Simulation summary

[r²SCAN+rVV10] In2BiSe (I41/amd): unscreened plasma energy of free electrons = 5.16 eV, least unscreened plasma energy over polarisations = 4.76 eV, lowest plasmon = 13.91 eV, sunlight absorbed by an opaque piece = 41 %, daylight through a 10 nm film = 18 %, width of hyperbolic range = 0.00 eV
[r²SCAN] zirconium vanadium ruthenium boride (Zr2VRu5B2) (P4/mbm): unscreened plasma energy of free electrons = 2.77 eV, lowest plasmon = 22.88 eV, sunlight absorbed by an opaque piece = 44 %, daylight through a 10 nm film = 13 %, width of hyperbolic range = 0.00 eV, mean interband ε2 from 800 to 2500 nm = 20
[r²SCAN] Ca2Rh2Sn (C2/c): unscreened plasma energy of free electrons = 2.54 eV, least unscreened plasma energy over polarisations = 1.90 eV, lowest plasmon = 11.34 eV, sunlight absorbed by an opaque piece = 46 %, daylight through a 10 nm film = 26 %, width of hyperbolic range = 0.00 eV
[r²SCAN] Pd6Au2Bi intermetallic (C2/m): unscreened plasma energy of free electrons = 3.51 eV, least unscreened plasma energy over polarisations = 3.24 eV, plasmonic quality −ε1/ε2 at 633 nm = 0.57, sunlight absorbed by an opaque piece = 33 %, daylight through a 10 nm film = 23 %, width of hyperbolic range = 0.00 eV
[r²SCAN] Y2Rh2Cu15 intermetallic (R-3m): unscreened plasma energy of free electrons = 3.69 eV, least unscreened plasma energy over polarisations = 3.53 eV, lowest plasmon = 11.58 eV, plasmonic quality −ε1/ε2 at 633 nm = 0.58, sunlight absorbed by an opaque piece = 31 %, daylight through a 10 nm film = 23 %
[r²SCAN] RbCuCoSe3 (P21/m): unscreened plasma energy of free electrons = 1.78 eV, least unscreened plasma energy over polarisations = 0.35 eV, lowest plasmon = 14.03 eV, sunlight absorbed by an opaque piece = 66 %, daylight through a 10 nm film = 40 %, width of hyperbolic range = 0.14 eV
[r²SCAN] LaMg6Ni6 intermetallic (Immm): unscreened plasma energy of free electrons = 3.17 eV, least unscreened plasma energy over polarisations = 2.66 eV, lowest plasmon = 11.24 eV, plasmonic quality −ε1/ε2 at 633 nm = 0.64, sunlight absorbed by an opaque piece = 35 %, daylight through a 10 nm film = 31 %
[r²SCAN] Ta4Nb3Fe (P4/mmm): unscreened plasma energy of free electrons = 6.39 eV, least unscreened plasma energy over polarisations = 4.55 eV, lowest plasmon = 21.08 eV, plasmonic quality −ε1/ε2 at 633 nm = 0.37, sunlight absorbed by an opaque piece = 33 %, daylight through a 10 nm film = 24 %